Computed values

* cyclo[CH(SiH)CHCHCHCH]* + * → cyclo[CH(Si)CHCHCHCH]* + H* on Mo/Si-terminated MoSi2(110) of the tetragonal polymorph: optB88-vdW//rev-vdW-DF2 (remark: the same calculation in rev-vdW-DF2 missed its lab check) E_TS − E_IS, with the adsorbed reactant as initial state 0.57 eV
* Al(CH3)2Cl* → Al(CH3)Cl* + CH3* over Al3Sc(111) terminated by Al and Sc, CH3 precoverage 8.6 nm⁻², cell cross-section 1.16 nm^2: rev-vdW-DF2 (remark: this method missed its lab check on clean surfaces' barriers) E_TS − E_IS, with the adsorbed reactant as initial state 2.18 eV, transition-state energy relative to the gas-phase reactant 1.54 eV
* the reaction HI* → H* + I* on Co/Si-terminated CoSi2(110): r²SCAN+rVV10//rev-vdW-DF2 (remark: the same calculation in rev-vdW-DF2 missed its lab check) E_TS − E_IS, with the adsorbed reactant as initial state 0.10 eV, transition-state energy relative to the gas-phase reactant -0.47 eV
* reaction Ir(hfac)(CO)2* → Ir(CO)2* + hfac* on Ir(111) precovered with 5.6 CO per nm², 1.61 nm² cell, hfac: hexafluoroacetylacetonate: rev-vdW-DF2 (remark: this method missed its lab check on clean surfaces' barriers; DFT didn't follow the whole path) E_TS − E_IS, with the adsorbed reactant as initial state 0.62 eV, transition-state energy relative to the gas-phase reactant -0.89 eV